Formula; Space group; Functional; Result
LiScSeS; R3m; DFT-r2SCAN; "density ρ 3.18 g/cm³; cohesive energy Ec 4.65 eV atom⁻¹"
yttrium gallium nitride (YGaN2); Pmc21; DFT-r2SCAN; "density ρ 5.37 g/cm³; formation energy ΔEcp relative to the most competing phases 216 meV/atom; cohesive energy Ec 5.22 eV atom⁻¹"